First-principles data

Formula  Space group  System  Method  Mean atomic volume [Å^3/atom]
HfZrNi2Cu2Al2  P-3m1  2 + 2 superlattice  DFT-HSE06  15
Au4TiCu  Amm2  1 + 1 superlattice  SevenNet-l3i5 (machine-learned potential)  17
calcium molybdenum tungsten oxide Ca2MoWO8  I-4, #82  (1+1) SL  DFT-r2SCAN  13
CoAgPtNiAl4  Pmm2, #25  (2+2) SL  MACE-MPA-0 (machine-learned potential)  14
AgCu2I2Br2  P-42m, #111  (2+2) SL  DFT-r2SCAN  30
barium zirconium titanium oxide Ba2ZrTiO6  P4mm, #99  (2+2) SL  DFT-r2SCAN  14
cobalt aluminum gallium germanide Co2AlGaGe2  P21/c, #14  (2+2) SL  BEEF-vdW  15
intermetallic AgNi  Cmmm, #65  -  DFT-PBEsol  14